DFT results

## CaFeSi2O6 (C2/c), spins alternating (001) planes
PBEsol results
calculated band gap: 0.18 eV

## B₂AsSb (Aem2, #39)
PBE0 results
calculated band gap: 2.16 eV

## FeIr₂Co (Pmmn, #59)
MS-PBEl results
near-Fermi-level density of states (DOS, window half-width ≈ 0.2 eV): 0.913 states/eV per atom
spin polarization around the Fermi energy: 46.61 %
maximum local spin moment: 2.415 μ_B

## YNiAu₄ (F4̄3m, #216)
r2SCAN results
ΔHf: -0.24 eV per atom

## V₂Sn (I4/mmm, #139), ε_biax = +3% in the (001) plane
PBEsol results
atomic volume: 15.9 Å3/atom

## Ba₃Sc₄O₉ (R3̄, #148)
rigid-ion Morse (force field) results
remark: without LO-TO splitting
top zone-centre optical mode: 835 cm⁻¹

## ordered ScSe₀.₂S₀.₈ (R3̄m, #166)
r2SCAN results
compression modulus: 102 GPa

## Pd₄AgAu₂ (C2/c, #15)
SCAN+rVV10 results
near-Fermi-level density of states (DOS, window half-width ≈ 0.4 eV): 1.022 states/eV per atom

## Ca₂MgAg₄Zn₃ (P4̄m2, #115)
HSE06 results
lowest optical phonon frequency at Γ (imaginary shown as negative): 46.44 cm⁻¹

## ZrRh4Ga3 (R-3m), +2% biaxial strain in the (0001) plane
SCAN results
near-Fermi-level density of states (DOS, window half-width ≈ 0.2 eV): 0.579 states/eV per atom

## monosilane (C2/c, #15)
mBEEF results
directional harmonic mean hole mass ⟨1/mh*⟩⁻¹: 1.706 m_0
median of the optical transition energies: 9.416 eV

## ZrMoSe₄ (Cm, #8)
optB88-vdW results
near-Fermi-level density of states (DOS, window half-width ≈ 0.2 eV): 0.585 states/eV per atom

## YIn₂Ga₂N₅ (Immm, #71)
PBEsol results
calculated smallest direct gap: 0.655 eV

## BClBrI (P21/m), +1% biaxial strain in the (010) plane
GW (G0W0 from HSE06) results
calculated smallest direct gap: 6.818 eV

## Co₃Ni₃Pd₂ (Pmmm, #47)
r2SCAN results
near-Fermi-level density of states (DOS, window half-width ≈ 0.2 eV): 0.810 states/eV per atom
spin polarization around the Fermi energy: -67.40 %
maximum local spin moment: 2.056 μ_B

## PtN2 (Pa-3)
LAK results
directional harmonic mean hole mass ⟨1/mh*⟩⁻¹: 0.279 m_0

## LuGeTeO6 (P312)
SOGGA11 results
remark: doubtful: the average over energy may be far from the value at the Fermi level itself, and can even change the other way
near-Fermi-level density of states (DOS, window half-width ≈ 0.2 eV): 0.522 states/eV per atom

## C₆H₄BrNO (P2₁/c, #14), at 4 GPa
r2SCAN+D3(BJ)-ATM results
average electron effective mass: 2.86 m_0

## ordered SnS₀.₇₅Te₀.₂₅ (Amm2, #38), ε_biax = -0.8% in the (100) plane
SevenNet-0 (machine-learned potential) results
ΔE vs. the undeformed cell: 0.674 meV/atom
direction-averaged in-plane stress σip (positive for tension): -0.498 GPa

## In₂Al₂PSb₃ (R3m, #160)
PBEsol results
ΔHf: -0.10 eV per atom

## Cu2GeS3 (Imm2), +0.5% biaxial strain in the (001) plane
PBEsol results
near-Fermi-level density of states (DOS, window half-width ≈ 0.2 eV): 0.106 states/eV per atom
ΔE vs. the undeformed cell: 0.227 meV/atom
direction-averaged in-plane stress σip (positive for tension): 0.459 GPa

## Ti₃MoAl₂ (P4/mmm, #123)
revTPSS results
ΔHf: -0.35 eV per atom

## TiPdNi₄ (F4̄3m, #216), +1.2% strain applied along the [001] axis
vdW-DF2 results
near-Fermi-level density of states (DOS, window half-width ≈ 0.2 eV): 1.168 states/eV per atom
ΔE vs. the undeformed cell: 0.918 meV/atom
uniaxial tensile stress (negative in compression): 1.913 GPa

## Al2TaN3O (Immm)
PBEsol results
ΔHf: -0.55 eV per atom